First-principles data

According to r2SCAN on r2SCAN+rVV10 geometries, intact adsorbed NbCl5 on bare Ru(0001) (coverage 0.99 per nm²) has a work function with the adsorbate of 5.55 eV.